compound & space group & method & result \\
\hline
Na2CePaS4 & P2/m, No. 10 & r2SCAN & Pa–S nearest-neighbor distance 2.80 Å; Ce–S nearest-neighbor distance 2.87 Å; Na–S nearest-neighbor distance 2.91 Å \\
MgScHfS4 & Imma, No. 74 & r2SCAN & Mg–S nearest-neighbor distance 2.42 Å; Hf–S nearest-neighbor distance 2.56 Å; Sc–S nearest-neighbor distance 2.59 Å \\
YI4 & C2/m, No. 12 & r2SCAN+rVV10 & shortest I–I bond length 2.68 Å; Y–I nearest-neighbor distance 3.02 Å \\
C6H18Cl2CoN18O4 & P1, No. 1 & r2SCAN+rVV10 & N–H nearest-neighbor distance 1.02 Å; C–H nearest-neighbor distance 1.08 Å; C–N nearest-neighbor distance 1.31 Å; O–Cl nearest-neighbor distance 1.45 Å; Co–N nearest-neighbor distance 1.89 Å; H–Cl nearest-neighbor distance 2.17 Å \\